We ran r2SCAN ΔSCF on r2SCAN+rVV10 geometries on a Cl atom (bonded to Ta, and to Si of the surface) of intact adsorbed TaCl5 on bare NiSi(010), in the setting Pnma, whose b is the shortest axis (coverage 0.89 per nm²) (remark: not checked against measurements; the thin slab distorts; the surface is metastable, as it has a lower form; at best metastable, as a reacted form is lower) and found that its Cl 2p3/2 BE shift (adsorbate-free surface's work function added, ref. Ta-bound Cl in TaCl₅ gas, 2.32 Å from its non-H neighbor) is -1.41 eV, its initial-state part of the Cl 2p3/2 shift (relative to Cl bonded to Ta in gaseous TaCl5, 2.32 Å from its heavy neighbour, after adding the adsorbate-free surface's work function) is 0.75 eV and its final-state (screening) part of the Cl 2p3/2 shift (relative to Cl bonded to Ta in gaseous TaCl5, 2.32 Å from its heavy neighbour, after adding the adsorbate-free surface's work function) is -2.16 eV.

When rock-salt hafnium(III) nitride [Fm3̄m] is calculated with GGA-PBEsol (remark: not checked against measurements), the ρ₀λ figure of merit in the constant-mean-free-path approximation is 6.47 ×10⁻¹⁶ Ω m².

We ran harmonic transition-state theory on r2SCAN+rVV10//rev-vdW-DF2 on the fragmentation of adsorbed SiH₂Cl₂ into adsorbed SiHCl₂ and one hydrogen adatom on the Si-terminated (111) face of C54 TiSi₂ precovered with bromine at an areal density of 8.8 atoms/nm² (cell cross-section 1.36 nm^2) (remark: the same calculation in rev-vdW-DF2 missed its lab check on clean surfaces' barriers; the surface itself rearranges; the layer rearranges into a lower form than its reference; the layer has a lower arrangement that the search missed; counts from the reactant's rearranged layer; the top may be too high, as its layer is in a higher form than the reactant's; the search may have missed a lower arrangement of the layer; may include a further rebuilding of the surface; the layer is metastable) and found that its log10(k1/s⁻¹), forward step, T = 200 °C is -9.7, its log10(k1/s⁻¹), forward step, T = 300 °C is -5.9 and its log10(k1/s⁻¹), forward step, T = 400 °C is -3.3.

When PbNb₃S₆ [P6₃/mcm] (geometry optimized at the r²SCAN level) is calculated with r2SCAN+SOC + Boltzmann transport with a constant mean free path (remark: the same calculation in r2SCAN missed its lab check; so anisotropic that a polycrystal's value can lie far from the mean; numerically unsure, as it hardly conducts in one direction), the normal Hall coefficient at 295 K (low field along a, negative for n-type conduction) is 8.82 ×10⁻¹⁰ m³/C, the low-field ordinary Hall coeff. (295 K, B ∥ c, n-type negative) is 16.5 ×10⁻¹⁰ m³/C and the direction-averaged ordinary low-field Hall coefficient RH at 295 K (negative for electrons) is 11.4 ×10⁻¹⁰ m³/C.

When tris(cyclopentadienyl)lanthanum adsorbed on a-Si₃N₄ with 4.3 NH₂/nm² and 4.3 NH/nm² (simulation cell cross-section 1.16 nm²) is calculated with r2SCAN+rVV10 (remark: not checked against measurements; one patch of a glass that a learned potential made; the slab has a lower form), the molecular adsorption energy (negative if bound) is -1.56 eV.

We ran HSE06 hybrid DFT on Cu on Pd's site in free-standing monolayer PdSe2 (pentagonal) (remark: a hybrid suits the metal reservoir poorly; not checked against measurements) and found that its formation energy when neutral (from fcc Cu and fcc Pd) is 1.19 eV.

We ran r2SCAN-D4//ωB97X-D3(BJ) on gaseous CH2=CMeCOOMe (name: methyl methacrylate) (remark: this method's mean absolute error is over its lab check's limit) and found that its vertical ionisation energy (VIE) is 9.56 eV.

We ran HSE06 ΔSCF on r2SCAN geometries on Ga on Zr's site next to a vacancy of O in monoclinic ZrO2 [P21/c] (charge -1, on the O site with 3 Zr at 2.05 to 2.16 Å, atom: Zr with 6 O at 2.00 to 2.26 Å, 2.2 Å from the defect) (remark: such values missed their lab check, which had only other elements) and found that its Zr 3d core-level binding energy shift from the defect-free crystal is -0.48 eV.

When Ta((CH3)3CN)(HN(CH3)2)(N(CH3)2)2N adsorbed on N-terminated ε-TaN(10-11) is calculated with rev-vdW-DF2, the closest Ta(ads)–N(surf) contact is 2.36 Å, the shortest bond from adsorbate Ta to surface Ta is 3.31 Å, the closest N(ads)–Ta(surf) contact is 1.99 Å, the C–C bond length in the adsorbate is 1.54 Å, the d_max(Ta-N) within the adsorbate is 2.37 Å and the d_max(C-N) within the adsorbate is 1.49 Å.

When the reaction [C5H9O2]* + HfCl4 → Cl* + [C5H9O2]HfCl3* at a full inhibitor layer of pivalic acid (bound by tBuCOOH → C5H9O2* + ½ H2; 3.8 per nm²) on bare Ru(0001) (1.57 nm² cell) is calculated with r2SCAN+rVV10, the Bader net atomic charge of the reacting Ru at the saddle point is 0.09 e, the Bader net atomic charge of the reacting O at the saddle point is -1.28 e, the Bader net atomic charge of the reacting Hf at the saddle point is 2.50 e and the Bader net atomic charge of the reacting Cl at the saddle point is -0.65 e.

When the point defect Pd_Si in 4H-carborundum (4H polytype, hexagonal silicon site, q = -1, 3 unpaired spins) is calculated with r2SCAN meta-GGA, the Pd displacement from the ideal lattice site is 0.01 Å.

We ran r2SCAN+rVV10 on (Y, F)-codoped Pbcn HfO₂ with 3.12% of the cations replaced by Y and 1.56% of the anions by F (relaxed lattice parameters and positions (zero stress), one Hf₃₁YO₆₃F SQS, no configurational averaging) and found that its ECN(Y) is 5.9, its mean bond length at Y sites is 2.214 Å, its ECN(Hf) is 5.8, its mean bond length at Hf sites is 2.081 Å, its ECN(O) is 2.9 and its mean bond length at O sites is 2.082 Å.

When the Cl adatom on freestanding monolayer β-antimonene is calculated with r2SCAN+rVV10 (remark: not checked against measurements), the binding energy of the free neutral atom to the sheet (positive if bound) is 2.02 eV.

We ran HSE06 ΔSCF on r2SCAN geometries on an In atom (with a share of the trapped electrons; neighbours O at 2.23, 2.25, 2.28 and 2.30 Å; nearest metal Zn at 3.10 Å; 1.66 Å from the defect) at an O vacancy holding one H (charge -1; as H on metal; the missing O was bonded to 3 In and 1 Zn; nearest metals In at 1.7 Å, In at 2.1 Å, In at 2.5 Å, In at 2.7 Å and Zn at 3.7 Å) in amorphous 3:1:2 indium-gallium-zinc oxide (remark: not checked against measurements; a learned potential made the glass; it may ionize in a larger cell; metals trap two of the electrons, and in HSE06 such forms are almost never as stable as charge +1; without the cell's charged background, about 0.2 eV higher per unit of positive charge) and found that its In 3d core-level shift (CLS) from the mean In binding energy in the pristine film is -0.53 eV.

We ran ωB97M-V//PBE0-D3(BJ) on the gas-phase reaction Ge(OtBu)4 + HF → GeF(OtBu)3 + tBuOH (remark: not checked against measurements) and found that its ΔH_rxn at 298 K is -18.4 kJ/mol, its Gibbs free energy change of the reaction at 298 K and 1 bar is -38 kJ/mol, its Gibbs free energy change of the reaction at 500 K and 1 bar is -53 kJ/mol and its Gibbs free energy change of the reaction at 700 K and 1 bar is -68 kJ/mol.

We ran HSE06 hybrid DFT on the Si dangling bond with one Ge, one O and one Si neighbour near the interface of HfO₂/SiO₂ on (001)-oriented Si₀.₇₅Ge₀.₂₅ strained to Si (0.6 Å into the Si0.75Ge0.25 from interface 1, the upper (001) face of Si0.75Ge0.25 against SiO2, total charge +1, reaction: Si-H → bare Si + H in a nearby bond) (remark: one path at one site in one model; this method missed its lab check) and found that its ETS − EFS is 0.79 eV.

We ran GGA-PBEsol on the nonpolar orthorhombic Pbcn polymorph of Hf₀.₅Zr₀.₅O₂ at an Ti cation fraction of 6.25% (in-plane cell vectors of the polar phase's (001) plane scaled by -1% biaxial strain, own orientation of lowest energy, one special quasi-random Hf₁₅Zr₁₅Ti₂O₆₄ cell) (remark: not checked against measurements) and found that its pseudocubic short-axis length is 4.964 Å, its middle pseudocubic lattice parameter is 5.181 Å and its longest pseudocubic lattice parameter is 5.638 Å.

When MoOCl₄ adsorbed on Cl-terminated Si(100)-(2×1) with one Cl per dimer atom (undissociated, 0.85 molecules/nm²) is calculated with r2SCAN+rVV10 (remark: not checked against measurements; the gap nearly closes, so it's sensitive to the cell and method), the binding energy to the surface (negative if bound) is -0.46 eV.

We ran ωB97M-V//ωB97X-D3(BJ) on gaseous Y(iPr-fmd)2⁺ (cation of: bis(N,N'-diisopropylformamidinato)yttrium) and found that its ground-state spin multiplicity (2S + 1) is 1.

When Zn(Me-amd) adsorbed on Co(0001) (Me-amd: N,N'-dimethylacetamidinate) is calculated with optB88-vdW//rev-vdW-DF2 (remark: the same calculation in rev-vdW-DF2 missed its lab check; some starts fell apart, so it may be short-lived), the ΔE_form (ref. Zn(s), CH₄(g), NH₃(g), H₂(g)) is 3.15 eV.

When gaseous Hf(OSiH3)Cl3 is calculated with ωB97X-D3(BJ), the electric dipole magnitude is 2.04 D.

We ran r2SCAN+rVV10 on the band of the bend of OH bonded to two Al (the 2nd highest in wavenumber of 3 such; one mode per cell) at the reacting site before the step O-H* + MoOCl4 → O-MoOCl3* + HCl on hydroxylated (0001) surface of α-Al₂O₃ at a bridging OH coverage of 15.3 nm⁻² (supercell cross-section 1.4 nm²) (remark: such values missed their lab check in r2SCAN+rVV10; less sure, as it couples to atoms that were held) and found that its harmonic wavenumber is 807 cm-1 and its harmonic wavenumber after deuteration (H → D) is 636 cm-1.

We ran PBEsol on HSE06 geometries on P on Si's site next to interstitial H in alpha-quartz SiO2 [P3221] (charge -1, spin 1/2, about C1 symmetry, nucleus: Si with 4 O at 1.59 to 1.63 Å, 2.96 Å from the atom with the most spin) (remark: this charge is never the stable one; the isotropic part lacks core polarization) and found that its Si-29 contact hyperfine constant is 5.89 MHz and its ²⁹Si dipolar hyperfine coupling T (A∥ = a_iso + 2T) is -0.54 MHz.

When the gas-phase reaction Zn(C2H5)F → ZnF + C2H5 is calculated with a collision-limit estimate on PBE0-D3(BJ) with Lindemann falloff (remark: not checked against measurements), the lg(k_upper / s⁻¹) at 300 °C, 100 Pa of N₂ is -7.8.